{"compound": "the reaction CH3NH2* → CH3* + NH2* on Ni(111)", "method": "r2SCAN+rVV10//rev-vdW-DF2", "remark": "the same calculation in rev-vdW-DF2 missed its lab check", "activation barrier from the adsorbed reactant [eV]": 1.98, "energy of the transition state relative to the gas-phase reactant [eV]": 0.73}
{"compound": "gas-phase electron-impact dissociative ionization e + TaF(OH) → TaF⁺ + OH + 2e", "method": "ωB97M-V//ωB97X-D3(BJ)", "remark": "not checked against measurements; a ground state's spin is unsure", "thermochemical threshold energy at 0 K [eV]": 13.04}
{"compound": "O–Sb pair (neutral atoms, isolated)", "system": "lowest electronic state found, spin-unrestricted", "method": "scalar-relativistic r2SCAN", "net number of unpaired spins (1.1 Å apart)": 1, "net number of unpaired spins (1.2 Å apart)": 1, "net number of unpaired spins (1.3 Å apart)": 1, "net number of unpaired spins (1.4 Å apart)": 1, "net number of unpaired spins (1.5 Å apart)": 1, "net number of unpaired spins (1.6 Å apart)": 1}
{"compound": "a free-standing (001) film of 8 cation layers cut from polar orthorhombic (Pca21) ZrO2", "system": "polar axis c, with 1 × (OH⁻ added on the positive face and H⁺ added on the negative face) per 27 Å² cell", "method": "r2SCAN+rVV10", "remark": "not checked against measurements; rough, as the bare film leaves this phase", "energy change from the bare film (per pair of charges put on the faces, taking up H2O, negative if favorable) [eV]": -1.381}
{"compound": "perovskite KTaO3", "system": "(001) film at -3% biaxial strain, space group P4mm, pseudocubic axes a ≤ b", "method": "PBEsol on r2SCAN+rVV10 geometries", "remark": "not checked against measurements; functionals give different space groups", "mean Born effective charge of K along a [e]": 1.16, "mean Born effective charge of K along b [e]": 1.16, "mean Born effective charge of K along c [e]": 1.18, "mean Born effective charge of Ta along a [e]": 8.37, "mean Born effective charge of Ta along b [e]": 8.37, "mean Born effective charge of Ta along c [e]": 6.51}
{"compound": "gas-phase reaction MoF6 + Si(NH2)4 → Mo(NHSi(NH2)3)F5 + HF", "system": "second reactant: a molecular model of an amino group; surface modeled: silicon nitride", "method": "PW6B95-D3(BJ)//ωB97X-D3(BJ)", "remark": "not checked against measurements", "reaction enthalpy at 298 K [kJ/mol]": -3.4}
{"compound": "the gas-phase dissociation InEt2⁻ → InEt⁻ + C2H5", "method": "ωB97M-V//ωB97X-D3(BJ)", "remark": "not checked against measurements", "dissociation energy at 0 K [eV]": 2.04}
{"compound": "α-cristobalite SiO2(101) surface with 4.9 single silanol groups per nm²", "system": "surface O atom (bonded to H and Si, and to Hf of the adsorbate; level with the adsorbate-free surface's top heavy atom) beside the adsorbed product of the step O-Hf(OMe)3* + H2O → O-Hf(OH)(OMe)2* + MeOH (earlier: Hf(OMe)4 monomer binds at O-H and loses OMe as MeOH), coverage 0.61 per nm²", "method": "r2SCAN+rVV10", "remark": "the product may have lower forms", "bond length O-H [Å]": 0.97, "bond length O-Si [Å]": 1.66, "bond length O-Hf (to the adsorbate) [Å]": 2.35}